Computed values

HSE06 on r2SCAN geometries gives an O atom (bonded to 1 In and 2 Ga at 1.83 to 2.20 Å) in amorphous In-Ga oxide (In:Ga = 1:1) (defect-free, quenched sample 8) (remark: such values missed their lab check; a learned potential made the glass) an oxygen-17 quadrupolar coupling C_Q of 4.93 MHz.
HSE06 on r2SCAN geometries gives an O atom (bonded to 1 In and 2 Ga; 2.66 Å from the defect) at an O vacancy (charge 0; the missing O was bonded to 3 Ga; nearest metals Ga at 1.5 Å, Ga at 1.7 Å, Ga at 1.9 Å, Ga at 3.6 Å and Ga at 3.6 Å) in amorphous indium gallium oxide with an atomic In:Ga ratio of 1:5 (remark: such values missed their lab check; a learned potential made the glass) an oxygen-17 quadrupolar coupling C_Q of -6.11 MHz.
r2SCAN gives an O atom (bonded to 2 Ga and 1 Zn; 3.77 Å from the defect) at an O vacancy holding two H (charge +2; as one H on metal and a hydroxyl; the missing O was bonded to 2 Ga and 1 Zn; nearest metals Ga at 1.9 Å, Ga at 2.2 Å, Zn at 2.6 Å, Ga at 3.0 Å and Ga at 3.6 Å) in amorphous phase of In-Ga-Zn-O with 1:4:1 cation stoichiometry (remark: such values missed their lab check; a learned potential made the glass) an oxygen-17 quadrupolar coupling C_Q of 5.34 MHz and a quadrupolar asymmetry parameter η_Q of 0.36.
LAK on r2SCAN geometries gives an O atom (bonded to 2 In and 1 Ga; to 2 In and 2 Ga without the defect; 3.17 Å from the defect) at an O vacancy holding one H (charge -1; as H on metal; the missing O was bonded to 1 In, 1 Ga and 2 Zn; nearest metals Zn at 1.3 Å, Ga at 1.9 Å, Zn at 1.9 Å, In at 2.6 Å and Ga at 3.2 Å) in amorphous InGaZnO₄ cooled from the melt at 3 K/ps (remark: such values missed their lab check; a learned potential made the glass; it may ionize in a larger cell; metals trap two of the electrons, and in HSE06 such forms are almost never as stable as charge +1) an oxygen-17 quadrupolar coupling C_Q of -3.73 MHz.
r2SCAN predicts that an O atom (bonded to 2 In and 2 Zn at 1.99 to 2.47 Å) in amorphous phase of In-Ga-Zn-O with 5:1:6 cation stoichiometry (defect-free, quenched sample 6) (remark: such values missed their lab check; a learned potential made the glass) has an oxygen-17 quadrupolar coupling C_Q of 3.15 MHz and a quadrupolar asymmetry parameter η_Q of 0.74.
HSE06 on r2SCAN geometries predicts that an O atom (bonded to 3 Ga at 1.86 to 1.92 Å) in amorphous indium gallium oxide with an atomic In:Ga ratio of 1:2 (defect-free, quenched sample 5) (remark: such values missed their lab check; a learned potential made the glass) has an oxygen-17 quadrupolar coupling C_Q of 6.64 MHz.
HSE06 on r2SCAN geometries gives an O atom (bonded to 1 In and 2 Zn; to 1 In and 3 Zn without the defect; 3.06 Å from the defect) at an O vacancy holding one H (charge -1; as H on metal; the missing O was bonded to 4 Zn; nearest metals Zn at 1.7 Å, Zn at 1.7 Å, Zn at 1.9 Å, Zn at 2.3 Å and Zn at 3.2 Å) in amorphous indium zinc oxide with an atomic In:Zn ratio of 1:2 (remark: such values missed their lab check; a learned potential made the glass; it may ionize in a larger cell; metals trap two of the electrons, and in HSE06 such forms are almost never as stable as charge +1) an oxygen-17 quadrupolar coupling C_Q of 4.02 MHz.
LAK on r2SCAN geometries predicts that an O atom (bonded to 3 Zn; 3.21 Å from the defect) at interstitial H (charge -1; as H on metal; nearest metals Zn at 1.6 Å, Ga at 2.9 Å, Zn at 3.0 Å, Zn at 3.2 Å and Ga at 3.4 Å) in amorphous Ga-Zn oxide (Ga:Zn = 1:2) (remark: such values missed their lab check; a learned potential made the glass; usually not the lowest form at this charge) has an oxygen-17 quadrupolar coupling C_Q of 4.44 MHz.
HSE06 on r2SCAN geometries predicts that an O atom (bonded to 3 In and 1 Zn; 2.82 Å from the defect) at interstitial H (charge +1; as a hydroxyl; nearest metals Ga at 2.5 Å, In at 2.6 Å, In at 2.8 Å, In at 3.1 Å and In at 3.3 Å) in amorphous phase of In-Ga-Zn-O with 3:2:1 cation stoichiometry (remark: such values missed their lab check; a learned potential made the glass) has an oxygen-17 quadrupolar coupling C_Q of -2.67 MHz.
LAK on r2SCAN geometries gives an O atom (bonded to 1 Ga and 3 Zn; 3.39 Å from the defect) at interstitial H (charge -1; as a hydroxyl; nearest metals Ga at 2.3 Å, Zn at 2.6 Å, Zn at 2.7 Å, Ga at 2.7 Å and Ga at 3.4 Å) in amorphous gallium zinc oxide with an atomic Ga:Zn ratio of 1:5 (remark: such values missed their lab check; a learned potential made the glass; metals trap two of the electrons, and in HSE06 such forms are almost never as stable as charge +1) an oxygen-17 quadrupolar coupling C_Q of 1.74 MHz.
r2SCAN gives an O atom (bonded to 1 In, 1 Ga and 1 Zn at 1.81 to 2.16 Å) in amorphous phase of In-Ga-Zn-O with 1:3:2 cation stoichiometry (defect-free, quenched sample 6) (remark: such values missed their lab check; a learned potential made the glass) an oxygen-17 quadrupolar coupling C_Q of 5.21 MHz and a quadrupolar asymmetry parameter η_Q of 0.37.
HSE06 on r2SCAN geometries predicts that an O atom (bonded to 1 In and 2 Zn; 3.90 Å from the defect) at an O vacancy (charge +2; the missing O was bonded to 3 In and 1 Zn; nearest metals In at 2.3 Å, Zn at 2.4 Å, In at 2.7 Å, In at 2.8 Å and In at 3.0 Å) in amorphous indium zinc oxide with an atomic In:Zn ratio of 2:1 (remark: such values missed their lab check; a learned potential made the glass; includes a lasting rearrangement of the glass; the sign means little, as η is near 1) has an oxygen-17 quadrupolar coupling C_Q of 2.36 MHz.
HSE06 on r2SCAN geometries gives an O atom (bonded to 4 Zn; 3.22 Å from the defect) at an O vacancy holding one H (charge -1; as H on metal; the missing O was bonded to 2 Ga and 2 Zn; nearest metals Ga at 1.1 Å, Ga at 1.7 Å, Zn at 2.3 Å, Zn at 2.4 Å and Zn at 3.5 Å) in amorphous Ga-Zn oxide (Ga:Zn = 1:1) (remark: such values missed their lab check; a learned potential made the glass; metals trap two of the electrons) an oxygen-17 quadrupolar coupling C_Q of -1.49 MHz.
HSE06 on r2SCAN geometries gives an O atom (bonded to 2 In and 2 Zn at 1.92 to 2.28 Å) in amorphous In-Ga-Zn oxide (In:Ga:Zn = 2:1:3) (defect-free, quenched sample 3) (remark: such values missed their lab check; a learned potential made the glass) an oxygen-17 quadrupolar coupling C_Q of 1.73 MHz.
r2SCAN predicts that an O atom (bonded to 2 In and 2 Ga at 1.88 to 2.29 Å) in amorphous In-Ga oxide (In:Ga = 3:1) (defect-free, quenched sample 6) (remark: such values missed their lab check; a learned potential made the glass; the sign means little, as η is near 1) has an oxygen-17 quadrupolar coupling C_Q of -2.70 MHz and a quadrupolar asymmetry parameter η_Q of 0.93.
LAK on r2SCAN geometries gives an O atom (bonded to 4 Zn; 2.96 Å from the defect) at interstitial H (charge +1; as a hydroxyl; nearest metals Zn at 2.3 Å, Zn at 2.5 Å, In at 2.8 Å, In at 2.8 Å and In at 3.0 Å) in amorphous indium zinc oxide with an atomic In:Zn ratio of 1:3 (remark: such values missed their lab check; a learned potential made the glass; includes a lasting rearrangement of the glass) an oxygen-17 quadrupolar coupling C_Q of -2.56 MHz.
HSE06 on r2SCAN geometries gives an O atom (bonded to 2 In and 1 Zn; to 3 In and 1 Zn without the defect; 1.77 Å from the defect) at interstitial H (charge +1; as a hydroxyl; nearest metals Ga at 2.7 Å, In at 2.7 Å, In at 2.8 Å, In at 2.9 Å and In at 3.0 Å) in amorphous phase of In-Ga-Zn-O with 4:1:1 cation stoichiometry (remark: such values missed their lab check; a learned potential made the glass; includes a lasting rearrangement of the glass) an oxygen-17 quadrupolar coupling C_Q of 3.12 MHz.
HSE06 on r2SCAN geometries predicts that an O atom (bonded to 3 Ga at 1.84 to 1.98 Å) in amorphous gallium zinc oxide with an atomic Ga:Zn ratio of 2:1 (defect-free, quenched sample 3) (remark: such values missed their lab check; a learned potential made the glass; the sign means little, as η is near 1) has an oxygen-17 quadrupolar coupling C_Q of -4.29 MHz.
HSE06 on r2SCAN geometries predicts that an O atom (bonded to 3 In and 1 Ga; 2.71 Å from the defect) at interstitial H (charge -1; as H on metal; nearest metals Ga at 1.6 Å, In at 2.0 Å, Zn at 3.0 Å, Ga at 3.1 Å and In at 3.5 Å) in amorphous In-Ga-Zn oxide (In:Ga:Zn = 2:3:1) (remark: such values missed their lab check; a learned potential made the glass; usually not the lowest form at this charge; includes a lasting rearrangement of the glass) has an oxygen-17 quadrupolar coupling C_Q of -2.72 MHz.
LAK on r2SCAN geometries gives an O atom (bonded to 2 Ga and 1 Zn; 2.97 Å from the defect) at an O vacancy (charge 0; the missing O was bonded to 1 Ga and 3 Zn; nearest metals Ga at 1.6 Å, Zn at 1.6 Å, Zn at 2.1 Å, Zn at 2.4 Å and Ga at 3.4 Å) in amorphous phase of In-Ga-Zn-O with 1:3:6 cation stoichiometry (remark: such values missed their lab check; a learned potential made the glass) an oxygen-17 quadrupolar coupling C_Q of 4.62 MHz.
r2SCAN predicts that an O atom (bonded to 2 Ga and 2 Zn; 3.74 Å from the defect) at interstitial H (charge -1; as a hydroxyl; nearest metals Ga at 2.3 Å, Zn at 2.4 Å, In at 3.0 Å, Ga at 3.1 Å and In at 3.1 Å) in amorphous phase of In-Ga-Zn-O with 1:1:2 cation stoichiometry (remark: such values missed their lab check; a learned potential made the glass; it may ionize in a larger cell; metals trap two of the electrons, and in HSE06 such forms are almost never as stable as charge +1) has an oxygen-17 quadrupolar coupling C_Q of 3.17 MHz and a quadrupolar asymmetry parameter η_Q of 0.80.
LAK on r2SCAN geometries predicts that an O atom (bonded to 3 Ga and 1 Zn; 2.62 Å from the defect) at interstitial H (charge -1; as H on metal; nearest metals Ga at 1.5 Å, Zn at 2.2 Å, Ga at 2.7 Å, Ga at 3.0 Å and Ga at 3.3 Å) in amorphous Ga-Zn oxide (Ga:Zn = 5:1) (remark: such values missed their lab check; a learned potential made the glass; usually not the lowest form at this charge; includes a lasting rearrangement of the glass; the sign means little, as η is near 1) has an oxygen-17 quadrupolar coupling C_Q of 4.33 MHz.
HSE06 on r2SCAN geometries gives an O atom (bonded to 4 In; 2.94 Å from the defect) at an O vacancy holding two H (charge +2; as one H on metal and a hydroxyl; the missing O was bonded to 3 In and 1 Ga; nearest metals Ga at 1.8 Å, In at 2.2 Å, In at 2.5 Å, In at 2.8 Å and In at 3.6 Å) in amorphous phase of In-Ga-Zn-O with 10:1:1 cation stoichiometry (remark: such values missed their lab check; a learned potential made the glass; includes a lasting rearrangement of the glass) an oxygen-17 quadrupolar coupling C_Q of -2.64 MHz.
HSE06 on r2SCAN geometries predicts that an O atom (bonded to 4 In at 2.02 to 2.23 Å) in amorphous phase of In-Ga-Zn-O with 5:1:3 cation stoichiometry (defect-free, quenched sample 5) (remark: such values missed their lab check; a learned potential made the glass) has an oxygen-17 quadrupolar coupling C_Q of -2.44 MHz.
HSE06 on r2SCAN geometries predicts that an O atom (bonded to 3 Ga at 1.84 to 1.93 Å) in amorphous Ga2O3 (defect-free, quenched sample 6) (remark: such values missed their lab check; a learned potential made the glass) has an oxygen-17 quadrupolar coupling C_Q of 5.53 MHz.
LAK on r2SCAN geometries predicts that an O atom (bonded to 2 In and 2 Zn; 2.72 Å from the defect) at an O vacancy holding one H (charge -1; as H on metal; the missing O was bonded to 3 In and 1 Ga; nearest metals In at 2.0 Å, Ga at 2.1 Å, In at 2.2 Å, In at 2.2 Å and Zn at 3.3 Å) in amorphous phase of In-Ga-Zn-O with 3:1:2 cation stoichiometry (remark: such values missed their lab check; a learned potential made the glass; it may ionize in a larger cell; metals trap two of the electrons, and in HSE06 such forms are almost never as stable as charge +1) has an oxygen-17 quadrupolar coupling C_Q of 2.33 MHz.
LAK on r2SCAN geometries gives an O atom (bonded to 4 In; 2.66 Å from the defect) at an O vacancy (charge 0; the missing O was bonded to 4 In; nearest metals In at 2.0 Å, In at 2.2 Å, In at 2.5 Å, In at 2.5 Å and In at 3.4 Å) in amorphous form of In₂O₃ (remark: such values missed their lab check; a learned potential made the glass; it may ionize in a larger cell) an oxygen-17 quadrupolar coupling C_Q of -1.64 MHz.
LAK on r2SCAN geometries gives an O atom (bonded to 2 In and 2 Zn; 2.97 Å from the defect) at an O vacancy (charge 0; the missing O was bonded to 2 In and 2 Zn; nearest metals In at 1.5 Å, Zn at 1.8 Å, Zn at 2.2 Å, Ga at 3.0 Å and In at 3.1 Å) in amorphous phase of In-Ga-Zn-O with 1:1:4 cation stoichiometry (remark: such values missed their lab check; a learned potential made the glass) an oxygen-17 quadrupolar coupling C_Q of 2.60 MHz.
LAK on r2SCAN geometries predicts that an O atom (bonded to 2 In and 2 Zn; 3.12 Å from the defect) at interstitial H (charge -1; as a hydroxyl; nearest metals In at 2.2 Å, Zn at 2.3 Å, Zn at 2.3 Å, Zn at 2.5 Å and Zn at 2.8 Å) in amorphous In-Zn oxide (In:Zn = 1:1) (remark: such values missed their lab check; a learned potential made the glass; it may ionize in a larger cell; metals trap two of the electrons, and in HSE06 such forms are almost never as stable as charge +1) has an oxygen-17 quadrupolar coupling C_Q of 3.35 MHz.
r2SCAN predicts that an O atom (bonded to 4 Zn; 3.43 Å from the defect) at an O vacancy (charge 0; the missing O was bonded to 4 Zn; nearest metals Zn at 1.7 Å, Zn at 1.8 Å, Zn at 1.9 Å, Zn at 2.1 Å and Zn at 3.2 Å) in amorphous indium zinc oxide with an atomic In:Zn ratio of 1:5 (remark: such values missed their lab check; a learned potential made the glass; it may ionize in a larger cell; the sign means little, as η is near 1) has an oxygen-17 quadrupolar coupling C_Q of -1.61 MHz and a quadrupolar asymmetry parameter η_Q of 0.94.
HSE06 on r2SCAN geometries gives an O atom (bonded to 3 In and 1 Ga at 1.89 to 2.35 Å) in amorphous phase of In-Ga-Zn-O with 3:1:1 cation stoichiometry (defect-free, quenched sample 7) (remark: such values missed their lab check; a learned potential made the glass) an oxygen-17 quadrupolar coupling C_Q of -2.00 MHz.
r2SCAN predicts that an O atom (bonded to 2 In and 2 Zn; 3.92 Å from the defect) at an O vacancy (charge +2; the missing O was bonded to 4 In; nearest metals In at 1.8 Å, In at 2.4 Å, In at 2.9 Å, In at 3.0 Å and Zn at 3.2 Å) in amorphous indium zinc oxide with an atomic In:Zn ratio of 5:1 (remark: such values missed their lab check; a learned potential made the glass) has an oxygen-17 quadrupolar coupling C_Q of 2.67 MHz and a quadrupolar asymmetry parameter η_Q of 0.58.